Computed values

1. baddeleyite-type HfO2, pair made of Si incorporated on the Hf sublattice and In incorporated on the Hf sublattice, charge -1, C1 symmetry, local vibrational mode: the highest of 2, mainly a stretch of O-Si: r²SCAN mode kinetic energy fraction on O at 1.63 Å from the defect's Si 0.74, KE(defect Si)/KE(mode) 0.18, mode kinetic energy fraction on O at 1.70 Å from the defect's Si 0.03
2. alpha-quartz O2Si (P3_221), pair made of an interstitial F atom and B incorporated on the Si sublattice, charge -1, C1 symmetry, local vibrational mode: the highest of 4, mainly a stretch of O-B: r²SCAN KE(defect B)/KE(mode) 0.52, mode kinetic energy fraction on O at 1.36 Å from the defect's B 0.29, mode kinetic energy fraction on O at 1.37 Å from the defect's B 0.08, tilt of the defect B atom's oscillation direction away from the c-axis 39 deg